compound; case; theory; remark; initial-state In 1s core-level binding energy shift relative to the In average in the defect-free film [eV]; In 1s binding energy shift in the initial-state approximation, relative to the same atom without the defect [eV]
amorphous In-Ga-Zn oxide (In:Ga:Zn = 3:2:1); "In atom (bonded to 5 O; to 6 O without the defect; 2.21 Å from the defect) at an O vacancy (charge +2; the missing O was bonded to 1 In and 2 Ga; nearest metals In at 2.2 Å, Ga at 2.4 Å, Ga at 3.2 Å, In at 3.7 Å and Ga at 3.8 Å)"; r2SCAN meta-GGA; "not checked against measurements; a learned potential made the glass; without the cell's charged background, about 0.2 eV higher per unit of positive charge; with the core hole its sign may differ"; 0.78; 0.45